DFT results

PtCrV₆ [Amm2] was studied in r2SCAN, where its electrons per atom (filled shells, V 3d) equals 4.0, its band centre from the Fermi level (filled shells, V 3d) equals -1.57 eV, its electrons per atom (filled shells, Cr 3d) equals 5.2, its band centre from the Fermi level (filled shells, Cr 3d) equals -1.82 eV, its electrons per atom (filled shells, Pt 5d) equals 8.8 and its band centre from the Fermi level (filled shells, Pt 5d) equals -4.72 eV. PuGd₂O₆ [Immm] was studied in r2SCAN+U, where its volume equals 13 Å³ per atom. Within r2SCAN, GaRh₅Ti₂ [Pbam] is found to have a volume of 14 Å³ per atom. Within r2SCAN, Bi₄Au₅ [I4/mmm] is found to have an interband ε2 (3 eV) of 16 and an interband ε2 (5 eV) of 6.0. BaMnGe2Cl8 [P-1] was studied in r2SCAN+U+rVV10, where its electrons per atom (filled shells, Ba 5p) equals 6.0, its band centre from the valence band top (filled shells, Ba 5p) equals -12.11 eV, its electrons per atom (filled shells, Mn 3d) equals 5.2, its band centre from the valence band top (filled shells, Mn 3d) equals -3.03 eV, its electrons per atom (filled shells, Ge 4s) equals 1.9 and its band centre from the valence band top (filled shells, Ge 4s) equals -5.65 eV. Within r2SCAN, Fe₆Ta₇B₈ [P6/m] is found to have a states at the Fermi level per eV per atom of its element (Ta 5d) of 0.28, a states at the Fermi level per eV per atom of its element (Fe 3d) of 0.41 and a states at the Fermi level per eV per atom of its element (B 2p) of 0.062. TlMg2In2Cl7 [C2/m] was studied in r2SCAN+rVV10 shifted to the HSE06 gap, where its refractive index at 589 nm (along b) equals 2.04, its refractive index at 589 nm (at 48° from c) equals 2.04 and its refractive index at 589 nm (at 37° from a) equals 2.05. Within r2SCAN, Rh₄Zr₃ [R3̄] is found to have a resistivity times mean free path along worst axis of 23.1 ×10⁻¹⁶ Ω m². MoCrS₄ [P6̄m2] was studied in r2SCAN+rVV10, where its states at the Fermi level equals 0.066 per eV per atom. RbCO₂F [P2₁/m] was studied in r2SCAN, where its field gradient Vzz (O) equals -11.9 ×10²¹ V/m², its field gradient's asymmetry (O) equals 0.72, its quadrupole coupling size (O) equals 7.35 MHz, its highest NQR line (O) equals 2.04 MHz, its field gradient Vzz (F) equals 21.3 ×10²¹ V/m² and its field gradient's asymmetry (F) equals 0.27. Within r2SCAN, In₃Co₂La₇ [Cmmm] is found to have a mean Bader charge (La) of 1.02 e, a mean Bader charge (Co) of -1.33 e and a mean Bader charge (In) of -1.49 e. Rb2LiPa2Se6 [C2/m] was studied in r2SCAN+rVV10, where its electron density of states mass equals 10 m_e, its effective density of conduction states at 300 K equals 8.3e+20 per cm³, its distance to the next conduction band of its spin equals 0.00 eV, its distance to the conduction bottom of the other spin equals 0.25 eV, its hole mass equals 47 m_e and its hole density of states mass equals 13 m_e.